formula & space group & case & functional & remark & result \\
\hline
α-cristobalite SiO2(101) with 4.9 single silanols per nm² & - & band of the symmetric C-H stretch of CH3 bonded to N (2 modes per cell) at the reacting site after the step O-H* + SiMe2(NMe2)2 → O-SiMe2(NMe2)* + HNMe2, 1.6 nm² cell & r2SCAN+rVV10 & such values missed their lab check in r2SCAN+rVV10; the product may have lower forms & intensity-weighted band centre (harmonic) 2973 1/cm; Morse estimate of the anharmonic vibrational wave number 2847 1/cm; harmonic wavenumber with deuterium substituted for hydrogen 2138 1/cm \\
bare Si(100), with buckled dimers (p(2×2)) & - & band of the rock of CH3 bonded to Si (mixed with the antisymmetric Si-C stretch of CH3 bonded to Si; the 3rd highest in wavenumber of 3 such; 2 modes per cell) at the reacting site after the step SiMe3(NMe2) → SiMe3* + NMe2*, 1.2 nm² cell & rev-vdW-DF2 & the product may have lower forms & intensity-weighted band centre (harmonic) 681 1/cm \\
beta-Si3N4 & P63/m & interstitial C, charge +3, Cs symmetry, local vibrational mode: the highest of 3 & DFT (r2SCAN) & - & wave number within the harmonic approximation 1230 1/cm; harmonic frequency with ¹³C substituted for ¹²C at the defect C atom 1200 1/cm \\
hydroxylated α-Al2O3(0001), with 15.3 bridging OH per nm² & - & band of the Al-O stretch of OH bonded to two Al (2 modes per cell) at the reacting site before the step O-H* + O-MoF5* → (O)2MoF4* + HF (earlier: MoF6 binds at O-H and loses F as HF), 1.4 nm² cell & rev-vdW-DF2 & such values missed their lab check in r2SCAN+rVV10; less sure, as it couples to atoms that were held & intensity-weighted band centre (harmonic) 684 1/cm \\
monoclinic HfO2 & P21/c & C on O's site next to Sn on Hf's site, charge +4, at a 3-fold site of O, C1 symmetry, local vibrational mode: the highest of 3, mainly a stretch of O-C & HSE06 at r2SCAN's lattice & its lab check passed, but had no case like this & wave number within the harmonic approximation 1567 1/cm \\
4H-SiC & P6$_3$mc & Si$_\text{C}$-O$_\text{i}$ pair, 4H polytype, charge +2, C1 symmetry, local vibrational mode: the 4th highest of 5, mostly of atoms other than the defect's O and Si, in a phonon gap & DFT (r2SCAN) & its lab check passed, but had no case like this & wave number within the harmonic approximation 686 1/cm; harmonic LVM frequency ω with ³⁰Si instead of ²⁸Si as the defect Si atom 685 1/cm; harmonic frequency with ¹³C replacing one ¹²C atom 2.04 Å from the defect's Si 670 1/cm \\